DFT results

Calculations on the point defect N_i in alpha-Al2O3 [R-3c, no. 167] (charge 0, spin 1/2, about C1 symmetry, nucleus: Al with 5 O at 1.80 to 2.00 Å and 1 N at 2.04 Å, 2.04 Å from the atom with the most spin) with hybrid DFT (HSE06) (remark: the isotropic part lacks core polarization) yield an isotropic hyperfine parameter a for ²⁷Al of 46.9 MHz and an axial part b of the aluminum-27 hyperfine interaction (A∥ = A_iso + 2b) of 7.10 MHz.